Y₃Au₇Sn₃ (#176) / r2SCAN meta-GGA / states at Fermi level with spin-orbit coupling: 0.38 per eV per atom